Calculated properties

At the GGA-PBEsol level, Sr3SiSe in P3m1 (remark: doubtful) shows a harmonic average of the effective mass of holes over crystal directions of 0.436 m_e.

At the revPBE+D3(BJ) level, B5P4Sb in Imm2 shows a harmonic average of the effective mass of holes over crystal directions of 0.352 m_e.